Calculated properties

r2SCAN+rVV10//rev-vdW-DF2 gives CHNH2(a) → CNH2(a) + H(a) on the Ru(10-11) facet (remark: not checked against measurements) a ΔrE for separately adsorbed species of -0.76 eV.
optB88-vdW//rev-vdW-DF2 gives the step in which adsorbed MoOCl4 and adsorbed B react to give adsorbed MoOCl3 and adsorbed BCl on Mo(321) (remark: this method puts whole depositions too far uphill) a ΔrE for separately adsorbed species of -0.84 eV.